The N_i-Sb_Si complex in diamond cubic silicon [Fd-3m] (charge +1, spin 1/2, about Cs symmetry, nucleus: Si with 3 Si at 2.34 to 2.36 Å and 1 Sb at 2.66 Å, 5.89 Å from the atom with the most spin) was studied in PBEsol on HSE06 geometries (remark: sensitive to the k-mesh), where its N↑ − N↓ in the atom's Voronoi cell equals 0.089 electrons.
The N_C-As_Si complex in 4H-silicon carbide (4H polytype, charge +1, spin 1/2, on the hexagonal site of C and the quasi-cubic site of Si, about Cs symmetry, nucleus: Si with 4 C at 1.88 Å, 3.03 Å from the atom with the most spin) was studied in r2SCAN on HSE06 geometries, where its N↑ − N↓ in the atom's Voronoi cell equals 0.020 electrons.
Within PBEsol on HSE06 geometries, Mo_Hf in baddeleyite-type hafnium oxide (charge -1, spin 3/2, about C1 symmetry, nucleus: Hf with 7 O at 2.05 to 2.26 Å, 3.38 Å from the atom with the most spin) is found to have a N↑ − N↓ in the atom's Voronoi cell of 0.006 electrons.
Vanadium incorporated on the Si sublattice in low quartz (silica) (charge -1, spin 1, about C2 symmetry, nucleus: Si with 4 O at 1.58 to 1.63 Å, 3.16 Å from the atom with the most spin, mean of 2 alike, the higher in isotropic coupling's size of 2 such) was studied in DD-PBE0 on HSE06 geometries, where its N↑ − N↓ in the atom's Voronoi cell equals 0.004 electrons.
Within DD-PBE0 on HSE06 geometries, Fe_Si in β-silicon nitride (charge +1, spin 5/2, about Cs symmetry, nucleus: Si with 4 N at 1.72 to 1.74 Å, 3.03 Å from the atom with the most spin, mean of 4 alike) (remark: a state with opposed spins is lower; not HSE06's ground state) is found to have a N↑ − N↓ in the atom's Voronoi cell of 0.015 electrons.